{"formula": "ordered AlP0.5As0.5", "sg": "#160", "xc": "HSE06@PBE", "calculated band gap E_g [eV]": 2.06}
{"formula": "ordered PbZr0.5Ti0.5O3", "sg": "#38", "xc": "DFT (PBE)", "unit-cell parameter a [Å]": 4.014, "cell parameter along the b axis [Å]": 8.008, "cell length c [Å]": 8.928, "crystallographic density D_x [g/cm³]": 7.516, "average nearest-neighbor distance ⟨d_NN⟩ [Å]": 2.033, "shortest nearest-neighbor distance [Å]": 1.752}
{"formula": "Al2As2GaP (010)", "sg": "#44", "case": "18.0 Å thick layer", "xc": "DFT (PBE)", "average nearest-neighbor distance ⟨d_NN⟩ [Å]": 2.413, "height difference between the highest and lowest nuclei in the film [Å]": 16.50, "shortest nearest-neighbor distance [Å]": 2.353}
{"formula": "Ca4O5Zn", "sg": "#87", "xc": "rigid-ion Morse (force field)", "mean atomic volume [Å³/atom]": 12.8}
{"formula": "ordered Zr1.5Ti0.5N", "sg": "#38", "case": "neutral N_i center, cell size N_atoms = 24", "xc": "DFT (PBE)", "largest displacement magnitude among host-lattice atoms [Å]": 0.175}
{"formula": "Mg2Si", "sg": "#225", "case": "neutral Si_Mg center, cell size N_atoms = 24", "xc": "r2SCAN meta-GGA", "mean outward NN displacement Δr around the defect [Å]": -0.101, "largest displacement magnitude among host-lattice atoms [Å]": 0.101}
{"formula": "SSeZr", "sg": "#156", "case": "neutral F_i center, cell size N_atoms = 27", "xc": "r2SCAN+D3(BJ)", "largest displacement magnitude among host-lattice atoms [Å]": 0.889}
{"formula": "diamond cubic Si (111)", "sg": "#227", "case": "12.6 Å layer with hydrogen surface passivation", "xc": "GLLB-SC", "calculated minimum direct band gap [eV]": 2.471, "experiment": "bulk Si (Fd-3m): smallest direct gap 3.4 eV (298 K, at Γ)"}
{"formula": "ordered AlAs0.2Sb0.3P0.5", "sg": "#6", "xc": "DFT (PBEsol)", "average distance from Sb to its 4 nearest neighbors [Å]": 2.598, "average distance from P to its 4 nearest neighbors [Å]": 2.410}
{"formula": "L12 PtNi3", "sg": "Pm-3m", "case": "(111) surface, 6.2 Å film", "xc": "DFT-LDA", "electron work function [eV]": 5.31}
{"formula": "CdO (110)", "sg": "#225", "case": "15.2 Å thick layer", "xc": "LDA (VWN)", "remark": "doubtful: it includes the strain energy of another functional's geometry", "E_surf [J/m²]": 1.52, "experiment": "CdO (Fm-3m): mean surface energy 0.5 J/m² (rough surface enthalpy from heat of dissolution of powder, heat of solution calorimetry)"}
{"formula": "W6Cr7", "sg": "R-3m", "case": "(10-11) surface, 4.1 Å film", "xc": "r2SCAN meta-GGA", "remark": "doubtful: it includes the strain energy of another functional's geometry", "E_surf [J/m²]": 3.68}